[r2SCAN] ordered Ta0.5Nb0.5 (space group Cmmm): reflectance at a wavelength of 450 nm = 49 %, reflectance at a wavelength of 550 nm = 44 %, reflectance at a wavelength of 633 nm = 49 %, reflectance at a wavelength of 650 nm = 52 %
[r2SCAN] In3Sc5Zn (space group P6_3/mcm): reflectance at a wavelength of 450 nm = 39 %, reflectance at a wavelength of 550 nm = 46 %, reflectance at a wavelength of 633 nm = 54 %, reflectance at a wavelength of 650 nm = 55 %